Computed values

According to PBEsol+D3, antimony(III) telluride [Pnma, No. 62] (remark: doubtful) has a hole conductivity effective mass (directional harmonic mean) of 1.043 m_e. Experiment gives Sb2Te3 (R-3m) a hole mass of 0.34 m_e (300 K). According to AM05, TiCrB4 [P6/mmm] has an average DOS within approximately ±0.4 eV of the Fermi level of 0.518 states/eV per atom, a spin polarization near the Fermi level of 23.95 % and a highest spin moment of any atom of 0.597 μ_B. At the HSE06 level, the (110) tantalum arsenide surface [I41md, No. 109] (4.9-Å-thick slab) shows an electron work function of 4.63 eV. At the r2SCAN+D3(BJ) level, a neutral Be interstitial in α-BeCl2 [Ibam] (30-atom cell) shows a maximum host-atom displacement of 1.549 angstrom. At the PBE+D3(BJ) level, a sheet of HfSnSe4 [P2/m, No. 10] (number of layers: 1) shows a cleavage energy of 0.37 J/m². At the PBE level, NaSc3HgSb2As2 [Cmm2, No. 35] shows a theoretical density of 4.551 g/cm^3, a mean NN distance of 2.752 angstrom, an a-axis lattice constant of 9.027 angstrom, a lattice parameter b of 9.375 angstrom, a cell length c of 6.483 angstrom and a mean nearest-neighbour (NN) distance of antimony for a coordination number of 5 of 2.906 angstrom. At the PBEsol level, a neutral Ti-on-Zr antisite (TiZr) in ZrTiSi4 [F222, No. 22] (36-atom supercell) shows an average DOS within approximately ±0.4 eV of the Fermi level of 0.357 states/eV per atom. According to PBE, HP3-silicon disulfide has a calculated E_g (direct) of 3.252 eV.